DFT-PBEsol run on rhombohedral niobium gallium carbide (R-3m), (11-20) face, slab thickness = 7.8 Å finished: density of states within about 0.2 eV of the Fermi level = 0.678 states/eV per atom
DFT-HSE06 run on orthorhombic TaAu5 (Amm2) finished: density of states within about 0.2 eV of the Fermi level = 0.361 states/eV per atom
r2SCAN+SOC run on tetragonal NbPd7 (I4/mmm) finished: density of states within about 0.2 eV of the Fermi level = 0.468 states/eV per atom
r2SCAN+SOC run on orthorhombic Sc6Au5Ga (Cmmm), (010) face, slab thickness = 14.3 Å (remark: doubtful) finished: density of states within about 0.2 eV of the Fermi level = 0.570 states/eV per atom
DFT-PBEsol run on cubic La6In2N (Fm-3m), (111) face, slab thickness = 11.6 Å finished: density of states within about 0.2 eV of the Fermi level = 1.263 states/eV per atom
DFT-HSE06 run on Au2Ga5 (C2/c), (001) surface, 9.8 Å film finished: density of states within about 0.2 eV of the Fermi level = 0.266 states/eV per atom
DFT-HSE06 run on WIr3, thin film exposing the (100) face, ~9 Å slab cut parallel to the {0001} planes of the hexagonal parent structure finished: density of states within about 0.2 eV of the Fermi level = 0.473 states/eV per atom
DFT-PBEsol run on cubic MnRhCoGa (F-43m), (110) face, slab thickness = 8.2 Å finished: density of states within about 0.2 eV of the Fermi level = 0.892 states/eV per atom, spin polarisation near the Fermi level = 30.39 %, largest spin moment on one atom = 3.487 μB
DFT-HSE06 run on cubic YPdNiIn (F-43m) finished: density of states within about 0.2 eV of the Fermi level = 0.458 states/eV per atom, mean Fermi velocity = 7.145 10⁵ m/s
DFT-HSE06 run on Ca2MgIn6 (P-3m1), (11-20) surface, 9.6 Å film finished: density of states within about 0.2 eV of the Fermi level = 0.460 states/eV per atom
DFT-PBEsol run on L1₂-ordered Pd3Ag, (311) face, slab thickness = 10.6 Å finished: density of states within about 0.2 eV of the Fermi level = 1.175 states/eV per atom
DFT-PBEsol run on trigonal PdAuSnSb (P3m1), (11-20) face, slab thickness = 4.2 Å finished: density of states within about 0.2 eV of the Fermi level = 0.504 states/eV per atom